Task: estimate the GGA-PBEsol result for AlGeP(112̄0) surface in P3m1 (9.8 Å thick layer).
Answer: surface energy per unit area 1.0 J m⁻²

Q: What does vdW-DF give for cubic HgF₂(110) surface (9.8 Å thick layer)?
A: The surface energy per unit area is 0.6 J m⁻².

Q: What does PET-MAD-S 1.6+D3(BJ) (machine-learned potential) give for the (100) surface of Rb₃AuI₂ (rubidium gold iodide) in I4/mmm (7.6 Å thick layer)?
A: The surface energy per unit area is 0.3 J m⁻².

Q: What does PET-OMat-S (machine-learned potential) give for the (112̄0) surface of MgZnS₂ (magnesium zinc sulfide) in P3m1 (3.9 Å thick layer)?
A: The surface energy per unit area is 0.4 J m⁻².